First-principles data

Within HSE06-D3(BJ)//r2SCAN+rVV10 with a CCSD(T) cluster correction, the etch step (*O)2SiF2 + CF2(g) → (*O)SiF2-CF2-*O (CF2 inserting into the Si-O back bond; once the site has reacted with 1 HF) on a-SiO2 with a surface fluorine concentration of 4.1 at./nm² (initial bond lengths of one Si at the site: Si–F 1.56, 1.57 Å and Si–O 1.60, 1.60 Å, 1.60 Å bond cleaved, 1.45 nm² cell) (remark: not checked against measurements; one patch of a glass that a learned potential made; one site of one small amorphous model; the surface is metastable, as it has a lower form) is found to have an adsorption energy before reaction (negative if bound) of -0.22 eV and a reaction energy (from the separated reactants to the product) of -0.51 eV.